DFT results

Calculations on In2GaAlP4 (Pc) with HSE06 yield a theoretical Eg of 2.31 eV. As measured, Al0.25Ga0.25In0.5P (alloy, F-43m) has a band gap of 2.25 eV (disordered alloy, at direct-indirect crossover composition).

Calculations on NiGe2 (Cmcm) with r2SCAN yield an average volume per atom of 17.8 Å³ per atom.

Calculations on NaNb3Bi2 (P4/mmm) with r2SCAN yield a weighted surface energy of the Wulff shape of 0.66 J/m², a Wulff area fraction of the main facet family of 43 %, a particle flatness (Wulff model) of 1.78, an elongation of the Wulff shape of 1 and a formation energy at a particle size of 5 nm of -0.043 eV per atom.

Calculations on Ba6Ga12O23(O2) (C2) with r2SCAN yield an average volume per atom of 15.6 Å³ per atom.

Calculations on MnTi3O6 (P1) with r2SCAN+U yield a K0 of 184 GPa.

With PBEsol, we obtain for the (213) Ta3Re4Al surface (I4/mmm) a γ_surf of 3.53 J/m².

Calculations on L12 VRh3 with r2SCAN yield a G of 170 GPa and a Young's modulus of elasticity of 425 GPa.

Calculations on orthorhombic InVO4 with r2SCAN+rVV10 yield a G of 45 GPa and a Young's modulus of elasticity of 116 GPa.

With r2SCAN, we obtain for Ru3OsP4 (Pm) a theoretical Eg of 0.00 eV.

Calculations on Sr7ZnMn16F48 (P31m) with HSE06 yield an average volume per atom of 15.5 Å³ per atom.

Calculations on the (0001) Hf2Nb2C3As2 surface (R-3m) with learned potential, on a structure that it relaxed and DFT didn't yield an adsorption energy of CO predicted by a machine-learned interatomic potential on its own optimized structure, with no DFT optimization of -0.10 eV.

With r2SCAN, we obtain for LiNi12In28 (Pm-3m) a formation energy of -0.17 eV per atom.